compound & space group & case & method & remark & result \\
\hline
orthorhombic AgAuPdSn & Pmn2$_{1}$ & - & AM05 & - & volume per atom 17.4 Å3/atom \\
orthorhombic TiNbTa$_{2}$Si$_{8}$ & C222 & 1 + 1 superlattice & r²SCAN & - & formation energy from the elements -0.48 eV per atom \\
MnP-type PdGe & Pnma & - & optB88-vdW & - & electronic DOS in a window of about ±0.4 eV centered on the Fermi energy 0.292 states/eV per atom \\
Pd & Fm-3m & - & r²SCAN & doubtful & electronic DOS in a window of about ±0.4 eV centered on the Fermi energy 1.594 states/eV per atom \\
Rh2SiGe & P21/c & 2 + 2 superlattice & SevenNet-0 (machine-learned potential) & - & formation energy from the elements -0.70 eV per atom \\
tetragonal ordered ZrGe$_{0.5}$Si$_{0.5}$O$_{4}$ & I-4 & - & GGA-PBEsol & - & directional harmonic mean hole mass ⟨1/m$_{h}$*⟩⁻¹ 1.507 m0 \\
Zn4TeSeS2 & P-4m2 & 1 + 1 superlattice & Stillinger-Weber (force field) & - & volume per atom 23.0 Å3/atom \\
tetragonal PbZrO$_{3}$ & P4mm & - & GGA-PBEsol & - & formation energy from the elements -2.56 eV per atom \\
NbP & I41md & - & MACE-MPA-0 (machine-learned potential) & - & volume per atom 15.5 Å3/atom \\
orthorhombic Au$_{2}$Pd$_{2}$In$_{3}$Sn & Pmm2 & - & r2SCAN+SOC & - & computed band gap 0.00 eV \\
SnBiSbTe$_{4}$ & - & 2D sheet, two layers, turned 180°, Te over Te & optB88-vdW & doubtful & electron affinity 4.66 eV \\
Au2CuPdIn3Sn & Pmm2 & 3 + 3 superlattice & PET-OMAD-S (machine-learned potential) & - & volume per atom 19.1 Å3/atom \\